Computed values

We ran harmonic transition-state theory on rev-vdW-DF2 on *CH3C(CH2)CH3 → *CH3C(CH2)CH2 + *H over Mo(111) (remark: this method missed its lab check on barriers) and found that its log10 of the forward rate constant in s⁻¹ (200 °C) is 11.8, its log10 of the forward rate constant in s⁻¹ (300 °C) is 12.0, its log10 of the forward rate constant in s⁻¹ (400 °C) is 12.1, its log10 of the backward rate constant in s⁻¹ (300 °C, per site at unit coverages) is 7.4 and its log10 of the reaction probability per collision from the gas (300 °C) is 0.0. When Me-amd* + N2H4* → HMe-amd* + NH2NH* on the Ru(0001) surface (HMe-amd: N,N'-dimethylacetamidine, Me-amd: N,N'-dimethylacetamidinate) is calculated with harmonic transition-state theory on optB88-vdW//rev-vdW-DF2 (remark: the same calculation in rev-vdW-DF2 missed its lab check on barriers), the log10 of the forward rate constant in s⁻¹ (200 °C, per site at unit coverages) is 6.8, the log10 of the forward rate constant in s⁻¹ (300 °C, per site at unit coverages) is 7.6, the log10 of the forward rate constant in s⁻¹ (400 °C, per site at unit coverages) is 8.2 and the log10 of the backward rate constant in s⁻¹ (300 °C, per site at unit coverages) is 6.5. When *TaBr5 + *AlCl2 → *TaBr4 + *AlBrCl2 on Al-terminated Al3Ta(110) is calculated with harmonic transition-state theory on optB88-vdW//rev-vdW-DF2 (remark: the same calculation in rev-vdW-DF2 missed its lab check on barriers; further bonds break past the saddle), the log10 of the forward rate constant in s⁻¹ (200 °C, per site at unit coverages) is 12.6, the log10 of the forward rate constant in s⁻¹ (300 °C, per site at unit coverages) is 12.6, the log10 of the forward rate constant in s⁻¹ (400 °C, per site at unit coverages) is 12.5 and the log10 of the backward rate constant in s⁻¹ (300 °C, per site at unit coverages) is -0.8. When *CH2CO → *CH2C + *O over Ir(211) is calculated with harmonic transition-state theory on rev-vdW-DF2 (remark: this method missed its lab check on barriers), the log10 of the forward rate constant in s⁻¹ (200 °C) is 5.8, the log10 of the forward rate constant in s⁻¹ (300 °C) is 6.8, the log10 of the forward rate constant in s⁻¹ (400 °C) is 7.5, the log10 of the backward rate constant in s⁻¹ (300 °C, per site at unit coverages) is 3.4 and the log10 of the reaction probability per collision from the gas (300 °C) is 0.0. When the dissociation of an adsorbed C6 chain into CCCC* and C2* on the Al-terminated RuAl(100) surface (chain-C6: a chain of bare carbon atoms) is calculated with harmonic transition-state theory on rev-vdW-DF2 (remark: this method missed its lab check on barriers), the log10 of the forward rate constant in s⁻¹ (200 °C) is -0.9, the log10 of the forward rate constant in s⁻¹ (300 °C) is 1.4, the log10 of the forward rate constant in s⁻¹ (400 °C) is 3.0 and the log10 of the backward rate constant in s⁻¹ (300 °C, per site at unit coverages) is 3.4. We ran harmonic transition-state theory on rev-vdW-DF2 on CH3CHCH3* → CH3CCH3* + H* on the Al-terminated Al3Ti(110) surface (remark: this method missed its lab check on barriers) and found that its log10 of the forward rate constant in s⁻¹ (200 °C) is -0.5, its log10 of the forward rate constant in s⁻¹ (300 °C) is 1.8, its log10 of the forward rate constant in s⁻¹ (400 °C) is 3.5 and its log10 of the backward rate constant in s⁻¹ (300 °C, per site at unit coverages) is 5.2. We ran harmonic transition-state theory on RPBE//rev-vdW-DF2 on the surface reaction MoO2(NH)(ads) → MoO(OH)N(ads) on Mo/N-terminated β-Mo2N(001) and found that its log10 of the forward rate constant in s⁻¹ (200 °C) is -5.2, its log10 of the forward rate constant in s⁻¹ (300 °C) is -2.1, its log10 of the forward rate constant in s⁻¹ (400 °C) is 0.2 and its log10 of the backward rate constant in s⁻¹ (300 °C) is -0.1. When *CH3CH2CH2CH → *CH3CH2CH2C + *H over Rh(111) is calculated with harmonic transition-state theory on rev-vdW-DF2 (remark: this method missed its lab check on barriers), the log10 of the forward rate constant in s⁻¹ (200 °C) is 13.0, the log10 of the forward rate constant in s⁻¹ (300 °C) is 13.0, the log10 of the forward rate constant in s⁻¹ (400 °C) is 13.0 and the log10 of the backward rate constant in s⁻¹ (300 °C, per site at unit coverages) is 5.8. When CH3CH(CH3)N(ads) → CH3C(CH3)N(ads) + H(ads) on NiSi(111) with mixed Ni/Si termination is calculated with harmonic transition-state theory on rev-vdW-DF2 (remark: this method missed its lab check on barriers), the log10 of the forward rate constant in s⁻¹ (200 °C) is 8.8, the log10 of the forward rate constant in s⁻¹ (300 °C) is 9.5, the log10 of the forward rate constant in s⁻¹ (400 °C) is 10.0 and the log10 of the backward rate constant in s⁻¹ (300 °C, per site at unit coverages) is 8.4. When the reaction Ti(NH2)I* → TiI* + NH2* on N/Ti-terminated TiN(100) is calculated with harmonic transition-state theory on optB88-vdW//rev-vdW-DF2 (remark: the same calculation in rev-vdW-DF2 missed its lab check on barriers), the log10 of the forward rate constant in s⁻¹ (200 °C) is -8.0, the log10 of the forward rate constant in s⁻¹ (300 °C) is -4.4, the log10 of the forward rate constant in s⁻¹ (400 °C) is -1.8 and the log10 of the backward rate constant in s⁻¹ (300 °C, per site at unit coverages) is 10.7. When the reaction Ti(N(CH3)2)Cl* → TiCl* + N(CH3)2* on Si-terminated C49-TiSi2(021) (axes a < c < b) is calculated with harmonic transition-state theory on optB88-vdW//rev-vdW-DF2 (remark: the same calculation in rev-vdW-DF2 missed its lab check on barriers), the log10 of the forward rate constant in s⁻¹ (200 °C) is 10.4, the log10 of the forward rate constant in s⁻¹ (300 °C) is 10.9, the log10 of the forward rate constant in s⁻¹ (400 °C) is 11.2 and the log10 of the backward rate constant in s⁻¹ (300 °C, per site at unit coverages) is 9.4. When the reaction TaH2(Cp)* → TaH2* + (Cp)* on Si-terminated TaSi2(10-12) is calculated with harmonic transition-state theory on RPBE//rev-vdW-DF2 (remark: the surface itself rearranges; the path may rise further; the barrier may be far too high, as the path may not begin at the reactant's lowest pose; only an estimate, as no saddle converged), the log10 of the forward rate constant in s⁻¹ (200 °C) is -14.0, the log10 of the forward rate constant in s⁻¹ (300 °C) is -9.1, the log10 of the forward rate constant in s⁻¹ (400 °C) is -5.7 and the log10 of the backward rate constant in s⁻¹ (300 °C, per site at unit coverages) is 8.6.